Compound  Case  Functional  Remark  Adsorption energy before reaction (negative if bound) [eV]
Si(100)-(2×1):Cl with one Cl on each dimer atom  etch step (*Si)SiCl3 + Cl(g) → *Si• + SiCl4(g) (Cl• breaking the last Si-Si back bond; once the site has reacted with 2 Cl2), 1.18 nm^2 surface supercell  HSE06-D3(BJ)//r2SCAN+rVV10 with a CCSD(T) cluster correction  not checked against measurements; includes the strain of a crowded layer; without the halogen atom's spin-orbit coupling  -0.14